Calculated properties

- gas-phase reaction Ru(dmbd)(CO)2 + Si(CH3)(OSiH3)3 → Ru(Si(OSiH3)3)(dmbd)(CH3)(CO)2, second reactant: a molecular model of a methyl; surface modeled: a low-k organosilicate; dmbd: 2,3-dimethylbutadiene: r²SCAN-D4//ωB97X-D3(BJ) (remark: not checked against measurements; part of the path wasn't followed, so the barrier may be higher) enthalpy of the singlet transition state relative to the separated reactants at 298 K 35.3 kJ mol⁻¹
- IrO(CH2CHCH2)* → Ir(CH2CHCH2)* + O* on Ir(100): rev-vdW-DF2 (remark: this method missed its lab check) Ea from the adsorbed reactant 0.71 eV
- amorphous In-Zn oxide (In:Zn = 5:1), O atom (bonded to 4 In; 2.61 Å from the defect) at interstitial H (charge +1; as a hydroxyl; nearest metals Zn at 2.4 Å, In at 2.6 Å, Zn at 2.7 Å, In at 2.7 Å and In at 2.8 Å): r2SCAN meta-GGA (remark: such values missed their lab check; a learned potential made the glass) ¹⁷O C_Q 3.62 MHz, quadrupole asymmetry parameter η 0.30
- polar Pca2_1 Hf0.5Zr0.5O2(001) slab between the Ti faces of two TiN(111) electrodes shorted together, 8 cation planes thick, ordered alloy, rock-salt TiN strained to fit the film, abrupt single-domain model, polarization counted from cubic fluorite, with W in place of the metal of the electrode's first plane at its top interface: PBEsol with a finer k-mesh on r²SCAN+rVV10 geometries (remark: not checked against measurements) up-polarity energy with respect to down polarity -1.26 J/m2
- hydroxylated α-Al2O3(0001) surface (15.3 bridging OH nm⁻²), reaction Fe(CO)5 → Fe(CO)4* + CO (neutral ligand's displacement), cell cross-section 1.37 nm² parallel to the surface: HSE06-D3(BJ)//r²SCAN+rVV10 (remark: not checked against measurements) activation energy from the adsorbed state 1.78 eV, transition state energy with respect to the isolated reactants 1.09 eV, reverse barrier from the adsorbed products 0.82 eV, ΔE‡_overall, largest rise from any state to a subsequent one, desorption step included 1.78 eV
- wurtzite aluminum nitride (space group P63mc, #186), As replacing N, overall spin moment 1 μB when the defect charge is +1, 0 μB when it is 0: DD-r²SCAN (remark: such values missed their lab check) energy released on relaxing charge state +1 from the equilibrium geometry of charge state 0 to its own 0.77 eV, Huang–Rhys factor S for relaxation in charge state +1 from the geometry of charge state 0 16, effective harmonic phonon energy of the q = +1 potential energy curve in the +1/0 configuration coordinate diagram 41 meV, energy released on relaxing charge state 0 from the equilibrium geometry of charge state +1 to its own 0.91 eV, Huang–Rhys factor S for relaxation in charge state 0 from the geometry of charge state +1 16, effective harmonic phonon energy of the q = 0 potential energy curve in the +1/0 configuration coordinate diagram 51 meV
- gaseous ZrF4(PH3), name: tetrafluoro(phosphine)zirconium: CCSD(T)//ωB97X-D3(BJ) (remark: not checked against measurements) vertical ionization energy 11.72 eV, adiabatic ionization potential (cation consists of loosely bound fragments) 9.76 eV, adiabatic electron affinity (optimised anion fragmented but still loosely held together) 0.33 eV, vertical detachment energy of the anion (weakly bound fragments) 2.03 eV
- a-Si3N4 terminated by F (4.3 nm⁻²) and NH (4.3 nm⁻²), surface Si atom (bonded to 4 N, and to N of the adsorbate; 1.4 Å below the adsorbate-free surface's top heavy atom) beside intact adsorbed Hf(NMe2)4, areal coverage of 0.86 per square nanometer: HSE06 ΔSCF on r²SCAN+rVV10 geometries (remark: its lab check passed, but had no case like this; one small patch, and a learned potential made the glass; the surface is metastable, as it has a lower form) Si 2p3/2 BE (vs. E_vac of the adsorbate-free surface, one-point calibration to experiment) 107.23 eV, ΔBE(Si 2p3/2) vs. the substrate peak 0.14 eV
- CH3CHCHC(CH3)O adspecies on the Al termination of Ni2Al3(10-11): r²SCAN+rVV10//rev-vdW-DF2 (remark: the same calculation in rev-vdW-DF2 missed its lab check) adsorbate binding energy (negative = attractive) -3.41 eV, reaction energy to form it from the gases CH4, H2O and H2 2.67 eV
- bare Ag(111), ordered monolayer of the phosphonic acid C6H7O3P (R-PO(OH)2 → RPO3* + H2, R = phenyl), 4.63 molecules per nm², 2 per cell: rev-vdW-DF2 (remark: this kind of calculation missed its lab check; such tilts were far too large) average chain tilt angle with respect to the surface normal 8.5 deg
- monoclinic zirconia (space group P21/c, #14), Ir replacing Zr, charge -2, spin 1/2, about C1 symmetry, nucleus: Zr with 7 O at 2.06 to 2.29 Å and 1 Ir at 2.83 Å, 2.83 Å from the atom with the most spin: HSE06 hybrid DFT (remark: hardly checked against measurements for such a metal; this charge is never the stable one; the isotropic part lacks core polarization) b(⁹¹Zr) (axial hf coupling, A∥ = a + 2b) 0.46 MHz
- gas-phase ion-pair formation e⁻ + AsMe2(tBu) → AsMe2⁻ + tBu⁺ + e⁻: CCSD(T)//ωB97X-D3(BJ) (remark: not checked against measurements) thermochemical threshold at 0 K 8.62 eV
- surface reaction CH3C(O)CHCCH(ads) → CH2C(O)CHCCH(ads) + H(ads) on ScSi(010) with mixed Sc/Si termination (c < a < b): r²SCAN+rVV10//rev-vdW-DF2 (remark: not checked against measurements) energy change of the surface reaction, each species adsorbed on its own 0.15 eV
- Zr(NMe2)4 adsorbed on hydroxylated monoclinic HfO2(001), with 7.6 bridging OH per nm², coverage 0.95 per nm², reacted: ZrC8H26N4 (with H2 from the surface, on O): HSE06-D3//r²SCAN+rVV10 (remark: not checked against measurements; other products may be lower) E_ads for reactive adsorption from the gas phase (negative if exothermic) -3.13 eV
- H2O on Ru(0001) with 0.6 p-cymene nm⁻² preadsorbed, 1.59 nm² cell, cymene: p-cymene: optB88-vdW//rev-vdW-DF2 (remark: the same calculation in rev-vdW-DF2 missed its lab check on clean surfaces; the clean surface's cell may differ in width) E_ads − E_ads(clean surface), positive if weaker 0.06 eV
- an O vacancy near the interface of monoclinic HfO2(001) on amorphous SiO2, 6.0 Å into the amorphous SiO2 from interface 1, total charge 0, reaction: Si-Si + HF → Si-F + H-Si: r²SCAN+rVV10 (remark: one path at one site in one model; not checked against measurements) Ea,fwd 1.71 eV, reverse barrier 2.86 eV, reaction energy -1.15 eV